{"compound": "amorphous GeO2", "system": "reaction Ge-O + CH3OH → Ge-OCH3 + H-O of one molecule with one Ge-O bond, lowest found in a search over such bonds", "method": "r2SCAN+rVV10", "remark": "this method missed its lab check on reaction energies; a learned potential made the glass; the attacked bond doesn't fully break", "reaction energy relative to the gas-phase molecule and the pristine glass (negative = exothermic) [eV]": -0.91}
{"compound": "chlorinated (-111) facet of m-HfO2 carrying 9.2 Cl per square nanometre", "system": "ligand transfer Cl* + Zn(C2H5)2 → C2H5* + ZnCl(C2H5), which hands C2H5 to a top Hf atom (originally bonded to 4 O and 3 Cl), 1.31 nm^2 surface supercell", "method": "HSE06-D3(BJ)//r2SCAN+rVV10", "remark": "not checked against measurements; includes the strain of a crowded layer", "E_rxn for the most stable form of the surface found, isolated reactants to isolated products [eV]": 0.33}